Crystal & Space group & Case & Method & Result \\
\hline
silica (SiO$_2$) & I4$_1$/amd & - & DFT-r2SCAN & energy relative to the P3221 phase 213.4 meV per atom \\
Ta2O5 & Pmm2 & - & RPBE & CBM effective mass 0.57 m₀ \\
Sb$_4$O$_5$S$_5$ & P$\bar{1}$ & - & SevenNet-0 (machine-learned potential) & min. optical phonon freq. at Γ (imag. as negative) -422.9 cm^-1 \\
Pb4SnS5 & I4/mmm & - & DFT-PBE & enthalpy of formation -0.53 eV/atom \\
ZrGeSi & F222 & - & DFT-PBEsol & density 6.283 g/cm³; average distance from each atom to its closest neighbor 2.684 Å; a 5.140 Å; lattice parameter b 8.731 Å; length of lattice vector c 9.042 Å; Zr-site bond length averaged over the 10 nearest neighbours 2.852 Å \\
VPtSi & F-43m & - & MACE-MPA-0 (machine-learned potential) & enthalpy of formation -0.46 eV/atom \\
Ni$_2$InSn & Fm$\bar{3}$m & - & PET-OMat-S (machine-learned potential) & isotropic shear modulus μ (Hill approximation) 24.32 GPa; VRH-averaged elastic modulus E 68.10 GPa; elastic stiffness c11 138.1 GPa; elastic stiffness c12 101.3 GPa; elastic stiffness c44 29.28 GPa; ν$_{VRH}$ 0.400 \\
Cd$_3$ZnS$_4$ & P3m1 & +1.2% biaxial strain in the (0001) plane & DFT (LDA) & CBM effective mass 0.12 m₀ \\
MgLa$_6$In & P4/mmm & - & DFT-PBE & electronic DOS in a window of about ±0.2 eV centered on the Fermi energy 1.273 states/eV per atom \\
Cs2HgBiF6 & Fm-3m & at 2 GPa & DFT-PBEsol & density of states at the Fermi level 0.334 states/eV per atom \\
ScGe$_2$TaO$_6$ & Amm2 & - & DFT-PBEsol & hole effective mass (harmonic mean over directions) 0.797 m₀ \\
Pb$_2$TiTaO$_6$ & P4/mmm & - & SevenNet-l3i5 (machine-learned potential) & elastic stiffness c44 60.01 GPa \\
Cd$_4$S$_3$Se & Amm2 & +1.5% uniaxial strain along [010] & AM05 & V/N 25.6 Å3/atom \\
TaVSe$_5$ & Pm & on the lattice of TaNbSe5 & DFT-PBE & magnetization M 0.27 μB per atom \\
CaMg$_2$ & I4/mmm & - & DFT-PBEsol & electronic DOS in a window of about ±0.2 eV centered on the Fermi energy 0.551 states/eV per atom \\
SnCuO$_2$ & P4mm & - & DFT (LDA) & electronic DOS in a window of about ±0.2 eV centered on the Fermi energy 0.487 states/eV per atom; average band velocity magnitude at E$_F$ 3.032 10⁵ m/s \\